Calculated properties

amorphous In-Ga-O with In:Ga = 2:1, O atom (bonded to 2 In and 1 Ga; 3.69 Å from the defect) at interstitial H (charge -1; as a hydroxyl; nearest metals In at 2.6 Å, In at 2.8 Å, In at 2.8 Å, In at 2.8 Å and Ga at 2.8 Å)
functional: DFT (r2SCAN)
remark: not checked against measurements; a learned potential made the glass; metals trap two of the electrons, and in HSE06 such forms are almost never as stable as charge +1; includes a lasting rearrangement of the glass; without the cell's charged background, about 0.2 eV higher per unit of positive charge; with the core hole its sign may differ
O 1s binding energy shift in the initial-state approximation, relative to the O mean in the pristine film: 0.09 eV
defect-induced initial-state shift in the O 1s binding energy of the same atom: 0.35 eV

amorphous In-Zn oxide (In:Zn = 2:1), O atom (neighbours In at 2.11 Å (which has 5 O), In at 2.13 Å (5 O), In at 2.14 Å (5 O), Zn at 2.29 Å (3 O); 3.41 Å from the defect) at an O vacancy holding one H (charge -1; as H on metal; the missing O was bonded to 4 In; nearest metals In at 1.7 Å, In at 2.4 Å, In at 2.5 Å, In at 2.5 Å and Zn at 2.8 Å)
functional: DFT (r2SCAN)
remark: not checked against measurements; a learned potential made the glass; it may ionize in a larger cell; metals trap two of the electrons, and in HSE06 such forms are almost never as stable as charge +1; includes a lasting rearrangement of the glass; without the cell's charged background, about 0.2 eV higher per unit of positive charge; with the core hole its sign may differ
O 1s binding energy shift in the initial-state approximation, relative to the O mean in the pristine film: 0.25 eV
defect-induced initial-state shift in the O 1s binding energy of the same atom: 0.51 eV

amorphous In-Ga-O with In:Ga = 1:2, O atom (bonded to 1 In and 2 Ga; 3.25 Å from the defect) at an O vacancy (charge 0; the missing O was bonded to 1 In and 2 Ga; nearest metals In at 1.7 Å, Ga at 1.8 Å, Ga at 2.8 Å, Ga at 3.1 Å and In at 3.3 Å)
functional: DFT (r2SCAN)
remark: not checked against measurements; a learned potential made the glass; includes a lasting rearrangement of the glass; with the core hole its sign may differ
O 1s binding energy shift in the initial-state approximation, relative to the O mean in the pristine film: -0.21 eV
defect-induced initial-state shift in the O 1s binding energy of the same atom: -0.15 eV

amorphous Ga-Zn-O with Ga:Zn = 1:5, O atom (bonded to 2 Ga and 1 Zn; 3.28 Å from the defect) at an O vacancy holding one H (charge +1; as H on metal; the missing O was bonded to 1 Ga and 3 Zn; nearest metals Ga at 1.8 Å, Zn at 2.1 Å, Zn at 2.6 Å, Zn at 2.8 Å and Ga at 3.2 Å)
functional: DFT (r2SCAN)
remark: not checked against measurements; a learned potential made the glass; without the cell's charged background, about 0.2 eV higher per unit of positive charge; with the core hole its sign may differ
O 1s binding energy shift in the initial-state approximation, relative to the O mean in the pristine film: 0.38 eV
defect-induced initial-state shift in the O 1s binding energy of the same atom: 0.08 eV